Calculated properties

AlNi2Hf2 [Cmmm, orthorhombic] by r2SCAN → Re(ε) at 633 nm -0.23, imaginary part of the dielectric constant at a wavelength of 633 nm 16
Zn2PtLaSi [Imm2, orthorhombic] by r2SCAN → Re(ε) at 633 nm -5.1, imaginary part of the dielectric constant at a wavelength of 633 nm 13
Bi2Mg2Y [P-3m1, trigonal] by r2SCAN+rVV10 → Re(ε) at 633 nm 11, imaginary part of the dielectric constant at a wavelength of 633 nm 12
Zn2Mn [P6/mmm, hexagonal] by r2SCAN → Re(ε) at 633 nm -1.4, imaginary part of the dielectric constant at a wavelength of 633 nm 22
SnAl2Au6 [C2/m, monoclinic] by r2SCAN → Re(ε) at 633 nm -18, imaginary part of the dielectric constant at a wavelength of 633 nm 17
Mg14NiSn [P-6m2] by r2SCAN → Re(ε) at 633 nm -31, imaginary part of the dielectric constant at a wavelength of 633 nm 23
RuFe4Ta5 [P4/mmm, tetragonal] by r2SCAN → Re(ε) at 633 nm 6.8, imaginary part of the dielectric constant at a wavelength of 633 nm 24
Ag2CuMg3Y3 [P-62m, hexagonal] by r2SCAN → Re(ε) at 633 nm -12, imaginary part of the dielectric constant at a wavelength of 633 nm 16
Pt2IrTe6 [P-31m] by r2SCAN+rVV10 → Re(ε) at 633 nm 2.1, imaginary part of the dielectric constant at a wavelength of 633 nm 22
Zn2Au5Cu2 [C2/m, monoclinic] by r2SCAN → Re(ε) at 633 nm -18, imaginary part of the dielectric constant at a wavelength of 633 nm 9.2
InRh5Sc6 [Immm, orthorhombic] by r2SCAN → Re(ε) at 633 nm -3.4, imaginary part of the dielectric constant at a wavelength of 633 nm 7.7
Mg3Pd4Ag [R-3m] by r2SCAN → Re(ε) at 633 nm -7.3, imaginary part of the dielectric constant at a wavelength of 633 nm 11
Zn3Ir2 [C2/m, monoclinic] by r2SCAN → Re(ε) at 633 nm -1.6, imaginary part of the dielectric constant at a wavelength of 633 nm 24
Ra4Au3 [C2/m] by r2SCAN → Re(ε) at 633 nm -7.6, imaginary part of the dielectric constant at a wavelength of 633 nm 9.7
Sn3Zn3Sc2 [Pmmm, orthorhombic] by r2SCAN → Re(ε) at 633 nm -10, imaginary part of the dielectric constant at a wavelength of 633 nm 32
NaIrIn5 [P4/mmm] by r2SCAN → Re(ε) at 633 nm -10, imaginary part of the dielectric constant at a wavelength of 633 nm 25
AuCu2Sc [Pmmn, orthorhombic] by r2SCAN → Re(ε) at 633 nm 1.2, imaginary part of the dielectric constant at a wavelength of 633 nm 13
Mg2Au8Zn [Immm] by r2SCAN → Re(ε) at 633 nm -19, imaginary part of the dielectric constant at a wavelength of 633 nm 9.3
TiVMnFe [F-43m] by r2SCAN → Re(ε) at 633 nm 0.48, imaginary part of the dielectric constant at a wavelength of 633 nm 20
CaAg [Cmcm] by r2SCAN → Re(ε) at 633 nm -11, imaginary part of the dielectric constant at a wavelength of 633 nm 9.5
Ag2Pt3 [R-3m, rhombohedral] by r2SCAN → Re(ε) at 633 nm -13, imaginary part of the dielectric constant at a wavelength of 633 nm 15
CuPtRh6 [C2/m, monoclinic] by r2SCAN → Re(ε) at 633 nm -34, imaginary part of the dielectric constant at a wavelength of 633 nm 31
BiPt10La [Pmmm, orthorhombic] by r2SCAN → Re(ε) at 633 nm -6.3, imaginary part of the dielectric constant at a wavelength of 633 nm 26
Ga3Zn2Cu4 [C2/m, monoclinic] by r2SCAN → Re(ε) at 633 nm -11, imaginary part of the dielectric constant at a wavelength of 633 nm 18